Computed values

compound  case  theory  remark  closest nonbonded contact between adsorbate N and surface Cl [Å]  largest-magnitude change in N-O bond length on adsorption (signed) [Å]
NO adsorbed on silicon (100)-(2×1) terminated with one Cl per dimer atom  intact molecule, surface coverage 0.85 nm^-2  r2SCAN+rVV10  the gap nearly closes, so it's sensitive to the cell and method; at best metastable, as a reacted form is lower in r2SCAN+rVV10  3.33  0.000